Computed values

1. PdSe2 (Pbca): PET-MAD-S 1.6 (machine-learned potential) (remark: doubtful: it includes the strain energy of another functional's geometry) formation energy from the elements -0.28 eV/atom